Simulation summary

[r2SCAN] BaGa2Ge2 (barium gallium germanide) [P-3m1], (10-11) slab, film thickness 10.0 Å: mean nearest-neighbour distance = 2.654 Å, vertical distance between the film's topmost and bottommost nuclei = 7.580 Å, shortest interatomic distance = 2.415 Å
[r2SCAN] intermetallic TaNb4Ga3(101) [I4/mcm], film thickness 9.1 Å: mean nearest-neighbour distance = 2.664 Å, vertical distance between the film's topmost and bottommost nuclei = 7.551 Å, shortest interatomic distance = 2.556 Å
[HSE06] Cd4AsSe2I [I-42m], (100) surface, 15.6 Å film: mean nearest-neighbour distance = 2.608 Å, vertical distance between the film's topmost and bottommost nuclei = 13.60 Å, shortest interatomic distance = 2.459 Å
[r2SCAN] RbCrSe2 (rubidium chromium selenide) [R-3m], (11-20) slab, film thickness 5.7 Å: mean nearest-neighbour distance = 2.719 Å, vertical distance between the film's topmost and bottommost nuclei = 5.092 Å, shortest interatomic distance = 2.431 Å
[r2SCAN] intermetallic Pt3Cu4(100) [C2/m], film thickness 10.4 Å: mean nearest-neighbour distance = 2.554 Å, vertical distance between the film's topmost and bottommost nuclei = 9.463 Å, shortest interatomic distance = 2.526 Å
[PBEsol] FeCo4 [R-3m], (0001) surface, 4.0 Å film: mean nearest-neighbour distance = 2.315 Å, vertical distance between the film's topmost and bottommost nuclei = 2.712 Å, shortest interatomic distance = 2.280 Å
[r2SCAN] Nb4W3 [R-3m], (0001) surface, 19.4 Å film: mean nearest-neighbour distance = 2.711 Å, vertical distance between the film's topmost and bottommost nuclei = 17.99 Å, shortest interatomic distance = 2.490 Å
[PBEsol] CrCo5 [Cm], (010) surface, 7.4 Å film (remark: doubtful): mean nearest-neighbour distance = 2.385 Å, vertical distance between the film's topmost and bottommost nuclei = 6.275 Å, shortest interatomic distance = 2.370 Å